Computed values

According to HSE06 hybrid DFT, Li₂Ti₆O₁₃ (space group #12) has an E_f of -3.06 eV atom⁻¹.
At the r²SCAN+U level, CaMn(CO3)2 (space group R-3) shows an E_f of -2.19 eV atom⁻¹.
At the HSE06 hybrid DFT level, Be4TeO7 (space group F-43m) shows an E_f of -2.24 eV atom⁻¹.
According to r²SCAN+rVV10, CrNbSe₅ (space group #11) has an E_f of -0.77 eV atom⁻¹.